Simulation summary

Task: estimate the HSE result for the (10-10) surface of Pd6Sb2P (P-62m) (6.0 Å film).
Answer: calculated electronic band gap 0.00 eV

Q: What does HISS give for a sheet of Mg2Ga2S2Se3 (P-3m1) (1 layer)?
A: The calculated electronic band gap is 2.26 eV.

Task: estimate the HSE result for a (001) surface slab of Ca4Sn2N (approximately 7 Å thick, indexed in the ordered unit cell, with Cd on the outermost Ca sites).
Answer: calculated electronic band gap 0.00 eV

Q: What does HSE give for In2Ga2Al3N7 (No. 8)?
A: The calculated electronic band gap is 2.60 eV.

Q: What does GGA-PBEsol give for Nb5SiAs2 (I4/mcm)?
A: The calculated electronic band gap is 0.00 eV.

Q: What does HSE give for the (110) surface plane of ScHfRuCo (No. 216) (8.9 Å slab)?
A: The calculated electronic band gap is 0.00 eV.

Q: What does HSE give for the (010) surface of Y6PtZn5 (Cmmm) (7.4 Å film)?
A: The calculated electronic band gap is 0.00 eV.

Task: estimate the r2SCAN+D3(BJ) result for CuBi (Pmma).
Answer: calculated electronic band gap 0.00 eV
As measured, CuBi (NiAs type, P63/mmc) has a band gap of 0 eV (a metal, no gap).

Q: What does CAM-B3LYP give for wolframite-type ScTaO4 (P2/c)?
A: The calculated electronic band gap is 8.94 eV.

Task: estimate the HSE result for CsRbBr2F2 (No. 63).
Answer: calculated electronic band gap 3.85 eV

Q: What does GGA-PBEsol give for Ta2MoCo9 (No. 164)?
A: The calculated electronic band gap is 0.00 eV.

Q: What does LDA give for the (100) surface plane of Mg2Cd3Se2Te3 (No. 44) (8.9 Å slab) (remark: doubtful: the cells may differ in a second way, such as a distortion that only some of them made, so their differences needn't come from the stated change)?
A: The calculated electronic band gap is 1.60 eV.

Task: estimate the HSE result for the (11-20) surface plane of MgCd2ZnS4 (No. 160) (6.0 Å slab).
Answer: calculated electronic band gap 3.20 eV

Task: estimate the r2SCAN+rVV10 result for Hg3ZnSe2Te2 (No. 160).
Answer: calculated electronic band gap 0.00 eV

Task: estimate the r²SCAN result for TaNb4Ga3 (No. 140).
Answer: calculated electronic band gap 0.00 eV

Task: estimate the HSE result for the (100) surface plane of Bf-TiB (4.9 Å slab).
Answer: calculated electronic band gap 0.00 eV
As measured, bulk TiB (Pnma) has a band gap of 0 eV (a metal, no gap).

Task: estimate the M06-SX result for Sr4MgZnSb4 (No. 8).
Answer: calculated electronic band gap 1.20 eV

Q: What does HSE give for the (001) surface plane of MgSi2O5 (No. 63) (14.4 Å slab)?
A: The calculated electronic band gap is 5.26 eV.

Task: estimate the HSEsol result for the (110) surface plane of ordered Mg0.5Zn0.5Sc (No. 99) (6.6 Å slab).
Answer: calculated electronic band gap 0.00 eV

Task: estimate the GGA-PBEsol result for the (101) surface plane of CsHS (No. 87) (6.0 Å slab).
Answer: calculated electronic band gap 3.28 eV

Q: What does HSE give for Fr2SbAs2 (No. 12)?
A: The calculated electronic band gap is 0.93 eV.

Q: What does SCAN give for PdCo2AuIn6 (No. 6)?
A: The calculated electronic band gap is 0.00 eV.

Task: estimate the HSE03 result for Ti2TaSiGe5 (No. 5).
Answer: calculated electronic band gap 0.00 eV

Q: What does HISS give for the (010) surface plane of CoCuInBi (No. 26) (5.5 Å slab)?
A: The calculated electronic band gap is 0.00 eV.

Task: estimate the HSE result for the (11-20) surface plane of TiWN2 (No. 156) (7.6 Å slab).
Answer: calculated electronic band gap 0.00 eV

Task: estimate the r²SCAN result for Y6CoBr10 (P-1).
Answer: calculated electronic band gap 0.32 eV

Task: estimate the HSE result for Zn2Hg2SeTe2S (No. 1).
Answer: calculated electronic band gap 0.84 eV

Task: estimate the HSE12s result for the (11-20) surface of CdAlSbSe (R3m) (19.5 Å film).
Answer: calculated electronic band gap 1.60 eV

Task: estimate the r2SCAN+D3(BJ)-ATM result for the (110) surface plane of double perovskite CaHe2ZrF6 (6.0 Å slab).
Answer: calculated electronic band gap 7.45 eV

Q: What does HSE give for the (100) surface of LaPtAlSi2 (I4mm) (13.0 Å film)?
A: The calculated electronic band gap is 0.00 eV.

Q: What does GGA-PBEsol give for the (100) surface plane of Ti4NbGa3 (No. 139) (6.5 Å slab)?
A: The calculated electronic band gap is 0.00 eV.

Task: estimate the HSE result for FrGaS2 (No. 15).
Answer: calculated electronic band gap 4.02 eV